InAs, Te substitutional on As, charge state +1 | r2SCAN (remark: the host's gap nearly or wholly closes in this functional) | Te–In bond-stretching force constant (4 nearest In neighbours): 3.2 eV/Å²